First-principles data

Calculations on Al3Ga6InP10 [P1] with GGA-PBEsol yield a hole effective mass (harmonic mean over directions) of 0.246 mₑ and an excess enthalpy over a mechanical mixture of Imm2 In2Ga3P5 and Imm2 Al2Ga3P5 of 0.192 meV atom⁻¹.
Calculations on MgGeO3 [P21/m] with rev-vdW-DF2 yield a hole effective mass (harmonic mean over directions) of 3.681 mₑ.